Calculated properties

According to DFT-HSE06, N on O's site next to N on O's site in HfO2 (Pca21) (charge +1, spin 1/2, on the O site with 3 Hf at a mean 2.10 Å and the O site with 3 Hf at a mean 2.10 Å, about C1 symmetry, nucleus: O with 4 Hf at 2.14 to 2.25 Å, 3.0 Å from the atom with the most spin) (remark: the electron may be partly the host's own) has a p-projected spin magnetization within the atom's PAW sphere of 0.005 electrons.
At the DFT-HSE06 level, a pair made of a Ga substitutional on Al and a Ga substitutional on Al in corundum (aluminum(III) oxide) (charge +1, spin 1/2, about C1 symmetry, nucleus: O with 2 Al at 1.86 to 1.91 Å and 1 Ga at 2.15 Å, with the most spin) shows a p-projected spin magnetization within the atom's PAW sphere of 0.541 electrons.
At the DFT-HSE06 level, a Mn substitutional on Zr in baddeleyite (zirconium(IV) oxide) (charge +1, spin 2, about C1 symmetry, nucleus: O with 1 Mn at 1.89 Å and 3 Zr at 2.19 to 2.32 Å, 1.89 Å from the atom with the most spin) shows a p-projected spin magnetization within the atom's PAW sphere of -0.033 electrons.